compound & system & theory & remark & result \\
\hline
bare W(110) & one impact of a neutral 25 eV Ne atom, incident along the normal, on a line that passes 0.87 Å from W at the top and 0.84 Å from W 2.1 Å below the top, slab at 0 K, depths below the host's highest atom, negative above it & r2SCAN molecular dynamics & one trajectory, not a mean & depth of the projectile (at 0.8 fs) -3.72 Å; depth of the projectile (at 5 fs) -3.07 Å; depth of the projectile (at 9.3 fs) -2.42 Å; depth of the projectile (at 13.5 fs) -1.77 Å; depth of the projectile (at 18.3 fs) -1.14 Å; depth of the projectile (at 20.5 fs) -0.98 Å \\
α-cristobalite SiO₂(101), single-silanol coverage 4.9 OH/nm² & one impact of a neutral 50 eV Ar atom, normal-incidence trajectory, lateral offset 0.60 Å from H (0.1 Å above top) and 1.31 Å from O (0.3 Å below top), T = 0 K, evaluated when the force on the projectile is greatest & r2SCAN molecular dynamics & the slab is thin for this impact; one trajectory, not a mean & depth of the projectile (below the host's highest atom, negative above it) 4.85 Å \\
bare MgO(100) surface & one impact of a neutral 25 eV Ar atom, perpendicular impact 0.1 Å from the topmost atom (O), trajectory 0.09 Å from O at the top and 0.10 Å from Mg at −2.1 Å relative to the top, substrate T = 0 K, depth referenced to the highest host atom, negative values above it & r2SCAN molecular dynamics & one trajectory, not a mean & depth of the projectile (at 1.2 fs) -3.52 Å; depth of the projectile (at 7.1 fs) -2.87 Å; depth of the projectile (at 13.1 fs) -2.22 Å; depth of the projectile (at 19.4 fs) -1.58 Å; depth of the projectile (at 22.4 fs) -1.33 Å; depth of the projectile (at 30 fs) -0.90 Å \\
Mo(110) covered by a half-monolayer O adlayer in threefold hollows, (2×1) periodicity & one impact of a neutral 25 eV Ar atom, incident along the normal, on a line that passes 0.97 Å from Mo 0.1 Å below the top and 1.70 Å from Mo at the top, slab at 0 K, depths below the host's highest atom, negative above it & r2SCAN molecular dynamics & one trajectory, not a mean & depth of the projectile (at 1.2 fs) -3.99 Å; depth of the projectile (at 7.1 fs) -3.34 Å; depth of the projectile (at 13 fs) -2.69 Å; depth of the projectile (at 19 fs) -2.04 Å; depth of the projectile (at 25.4 fs) -1.40 Å; depth of the projectile (at 30.2 fs) -1.05 Å \\